First-principles data

1. LaAgSb2 [P4/nmm], neutral Sb vacancy (4-fold site), 32-atom cell: DFT (PBEsol) (remark: doubtful) density of states within about 0.4 eV of the Fermi level 0.262 states/eV per atom
2. CsAgF3 perovskite: DFT (PBE) density of states within about 0.4 eV of the Fermi level 0.240 states/eV per atom
3. SnSi2Ge3 [P3m1, No. 156], P_Ge center (next to 3 Si and 1 Sn), 8.33% P doping: DFT-LDA (remark: doubtful: the average over energy may be far from the value at the Fermi level itself, and can even change the other way) density of states within about 0.4 eV of the Fermi level 0.154 states/eV per atom
4. TiReSi [P-62m]: DFT (PBE) density of states within about 0.4 eV of the Fermi level 0.283 states/eV per atom